rhombohedral MnC₂O₆ [R-3], sheet, 1L by PBEsol+SOC => electron affinity (EA) 6.1 eV
tetragonal Mg₃IrAu₂(110) [P4/mmm], 8.8 Å slab by MS0 => calculated band gap E_g 0.0 eV
triclinic HMnCl₃ [P-1], sheet, 1L by r2SCAN+rVV10 (remark: not the ground state) => cleavage energy E_cl 0.1 J m⁻²
MgGeP2 [I-42d], Ni substituting for Ge, 1 in 8 by r²SCAN => unit cell dimension a 5.781 Å, cell parameter along the c axis 10.38 Å, average of the 4 shortest interatomic distances from the doping site 2.200 Å, ΔV_atom/V_atom -1.377 %
orthorhombic IrPTe(010) [Pmn2₁], 14.7 Å slab by LDA => WF 4.8 eV
hexagonal NbPdSi(10-10) [P-62m], 14.8 Å slab by PBEsol => γ_surf 2.3 J m⁻²
RbTe [Pbam], Ca substituting for Rb, 1 in 16 by DSH (remark: doubtful) => calculated width of the largest electronic gap close to E_F 1.872 eV
GeSi2 [Pmna], (001) surface, 11.0 Å film, hydrogen-capped by LDA => electron affinity (EA) 4.0 eV